Measurements on unstrained Sb2Se1.5Te1.5 (alloy) find an optical gap of 0.09 eV (optical properties). With HSE06@PBE, we obtain for ordered Sb₂Se₁.₅Te₁.₅ in Pmn2₁ (biaxial ε∥ = -0.5%, (010) plane) (remark: doubtful: the k-points may have missed a band edge, or a crossing of bands) a calculated E_gap of 0.63 eV.
With DFT (r2SCAN), we obtain for ordered ScIn₀.₅Ga₀.₅O₃ in R3 (biaxial ε∥ = +1.5%, (0001) plane) (remark: doubtful) a harmonic mean of the directional hole effective masses of 2.430 m_0.
Calculations on Ni2AgSn in Fm-3m (+2.4% biaxial strain in the (111) plane, other dimensions held) with PET-OMat-S (machine-learned potential) yield an E(ε) − E(0) of 15.00 meV atom⁻¹ and an average in-plane normal stress (+ tensile, − compressive) of 6.358 GPa.
Calculations on ordered In₀.₅Ga₀.₅AlO₃ in R3 (biaxial ε∥ = +0.5%, (0001) plane) with DFT (PBE) yield an average electron effective mass of 0.29 m_0.
Measurements on unstrained BaSnO3 (perovskite, Pm-3m) find a band gap of 3.0 eV (approximate). With DFT (PBE), we obtain for barium metastannate (BaSnO₃) in Cmmm (at the lattice parameters of PbSnO₃) a calculated E_gap of 0.58 eV.
Calculations on lead zirconium hafnium oxide (Pb₃ZrHf₂O₉) in P4/mmm with DFT (PBE) yield a calculated minimum direct band gap of 2.442 eV.
Calculations on YAgSeTe in R3m with PET-OMat-S+D3(BJ) (machine-learned potential) yield an average volume per atom of 25.5 A^3/atom.
Calculations on AlCu intermetallic in R3̄m (+2.4% strain along [0001], no Poisson relaxation) with rVV10 yield a density of electronic states g(E) within roughly 0.2 eV on either side of the Fermi level of 0.310 states/eV per atom, a Fermi velocity averaged over the Fermi surface of 9.682 10⁵ m/s and an E(ε) − E(0) of 5.578 meV atom⁻¹.
Calculations on an atomically thin sheet of ordered GaSe₀.₂₅S₀.₇₅ (uniaxially strained in-plane by +0.8%, normal to a shortest lattice vector) with r2SCAN+D3(BJ) yield an average electron effective mass of 0.22 m_0.
Calculations on orthorhombic lanthanum scandium oxide with MACE-MPA-0 (machine-learned potential) yield a ΔEf of -3.69 eV per atom.
Calculations on TaVCSi in R3m (P = 15 GPa) with DFT (PBEsol) yield a density of electronic states g(E) within roughly 0.2 eV on either side of the Fermi level of 0.881 states/eV per atom and a Fermi velocity averaged over the Fermi surface of 3.487 10⁵ m/s.
Calculations on In2Ga3AlN6 in P3m1 with PET-MAD-S 1.6 (machine-learned potential) yield an average volume per atom of 12.6 A^3/atom.
Calculations on Ag5CuIn2 in Pmm2 with PET-MAD-S 1.6 (machine-learned potential) yield an average volume per atom of 17.6 A^3/atom.
Calculations on cobalt nickel silicide (CoNi₇Si₄) in P3̄m1 with revPBE yield a ΔEf of -0.44 eV per atom.
With DFT (PBE), we obtain for ordered Zr₀.₂₅Ti₀.₇₅Si in Pmmm an average volume per atom of 15.5 A^3/atom.
Calculations on hafnium zirconium nitride (Hf₅ZrN₆) in P6̄m2 with DFT (r2SCAN) (remark: doubtful: it includes the strain energy of another functional's geometry) yield a ΔEf of -1.97 eV per atom.